{"formula": "Fe2 V4 Zr3", "sg": "P-1, no. 2", "xc": "DFT-r2SCAN", "resistivity–mean free path product along the worst axis [×10⁻¹⁶ Ω m²]": 24.0, "degree of spin polarization of the current [%]": 43}
{"formula": "C3 Ga3 Mo4 Ta2", "sg": "C2/c, no. 15", "xc": "DFT-r2SCAN", "resistivity–mean free path product along the worst axis [×10⁻¹⁶ Ω m²]": 36.0}